Calculated properties

Task: estimate the LDA result for the GaSn (100) surface (I-4m2) (d<sub>slab</sub> = 16.6 Å).
Answer: work function 4.2 eV

Task: estimate the PBE result for the CoNbPb (110) surface (F-43m) (d<sub>slab</sub> = 8.5 Å).
Answer: surface energy 1.8 J/m²

Task: estimate the LDA result for the aluminium niobate (010) surface (Cmmm) (d<sub>slab</sub> = 9.7 Å).
Answer: electron affinity 5.9 eV

Task: estimate the PBE+D3(BJ) result for a neutral missing selenium atom (site 1 of 2) in 4H-tin(IV) selenide (-3% biaxial (0001) strain, 24-atom supercell, Se-rich conditions).
Answer: defect formation energy 1.3 eV

Task: estimate the LDA result for the LaSbTe (100) surface (P4/nmm) (d<sub>slab</sub> = 8.8 Å).
Answer: calculated smallest direct gap 0.206 eV

Q: What does PBEsol give for Cd<sub>5</sub>Mg<sub>2</sub>O<sub>8</sub>Zn (Cm)?
A: The mean electron mass is 0.12 electron masses.

Q: What does PET-OMAD-S (machine-learned potential) give for TiW<sub>2</sub> (Fmmm)?
A: The energy of formation is 0.0 eV per atom.

Task: estimate the PBE result for an iodine-on-sulfur substitution in As<sub>2</sub>Li<sub>2</sub>Mg<sub>3</sub>S (P4/mmm) (sublattice concentration 1/4) (remark: doubtful).
Answer: substitution energy 1.7 eV

Q: What does PET-OMAD-S (machine-learned potential) give for CsRbSnBr3I3 (C2)?
A: The energy of formation is -1.2 eV per atom.

Task: estimate the r2SCAN+rVV10 result for an antimony-on-tin substitution in Ge<sub>4</sub>SiSn<sub>3</sub> (P-43m) (sublattice concentration 1/12) (remark: doubtful: it includes the strain energy of another functional's geometry).
Answer: substitution energy 0.8 eV

Q: What does PBEsol give for a neutral missing tellurium atom (site 6 of 6) in CdHg<sub>3</sub>Te<sub>6</sub>Zn<sub>2</sub> (P3m1) (supercell of 36 atoms) (remark: doubtful)?
A: The largest shift of a host atom is 3.407 Å.

Task: estimate the rigid-ion Morse (force field) result for Al<sub>4</sub>O<sub>8</sub>Si (C2/m).
Answer: volume 9 Å³ per atom

Task: estimate the LDA result for Co<sub>2</sub>NbSb<sub>2</sub>Sc (R3m).
Answer: energy of formation -0.7 eV per atom

Q: What does r2SCAN+D3(BJ) give for rock-salt magnesium selenide (Fm-3m)?
A: The volume is 20 Å³ per atom.

Q: What does PW91 give for the (100) surface of MnP-type PdSi (Pnma) (11.2 Å film)?
A: The work function is 4.9 eV.

Q: What does PBEsol+U give for the rubidium iron molybdate (10-10) surface (P-3m1) (d<sub>slab</sub> = 14.6 Å)?
A: The net moment is 0.4 μB per atom.

Task: estimate the PBE result for a neutral missing silicon atom (site 1 of 5) in GeSi<sub>5</sub>W<sub>3</sub> (Cm) (27-atom cell, chemical potentials of the pure elements).
Answer: defect formation energy 2.5 eV

Q: What does PET-OMat-S (machine-learned potential) give for the (100) surface of PtNiSiGe (P21) (10.8 Å film)?
A: The surface energy is 1.4 J/m².

Experiment gives bulk HfO2 (phase not stated) a smallest direct gap of 5.9 eV.
Task: estimate the HSE06@PBE result for the hafnium dioxide (100) surface (Pca2<sub>1</sub>) (d<sub>slab</sub> = 10.4 Å).
Answer: calculated smallest direct gap 5.997 eV

Q: What does optB88-vdW give for InN<sub>8</sub>Sc<sub>7</sub> (C2/m) (remark: doubtful: it includes the strain energy of another functional's geometry)?
A: The energy of formation is -1.9 eV per atom.

Q: What does PBE give for a neutral missing cadmium atom (site 6 of 6) in Cd<sub>6</sub>Se<sub>5</sub>Te (P1) (supercell of 24 atoms) (remark: doubtful: the moment doesn't fit the electron count, so bands are partly filled on this k-mesh)?
A: The calculated widest gap near the Fermi level is 0.607 eV and the calculated gap between filled and empty levels is 0.000 eV.

Task: estimate the AM05 result for the (001) surface of diamond cubic Si (Fd-3m) (9.6 Å film, hydrogen-capped).
Answer: ionization potential 5.0 eV

Task: estimate the rev-vdW-DF2 result for HfMoS3Te (P3m1) (remark: doubtful).
Answer: density of states within about 0.4 eV of the Fermi level 0.243 states/eV per atom

Q: What does PBEsol give for the AlGaInSb<sub>3</sub> (100) surface (Imm2) (d<sub>slab</sub> = 8.9 Å)?
A: The ionization potential is 4.6 eV.